Calculated properties

We ran HSE06 on Pd2Ga (P-1) and found that its N(E) within ~0.4 eV of EF is 0.235 states/eV per atom. We ran r2SCAN on Y5Pt2Ag (Fmmm) and found that its N(E) within ~0.4 eV of EF is 0.963 states/eV per atom. We ran vdW-DF3-opt1 on CaPt3PdB (P6/mmm) and found that its N(E) within ~0.4 eV of EF is 0.460 states/eV per atom. When a neutral Rh vacancy (7-fold site) in Sr3Rh7Cu2 (C2/m) (36-atom cell) is calculated with HSE12s, the N(E) within ~0.4 eV of EF is 0.561 states/eV per atom.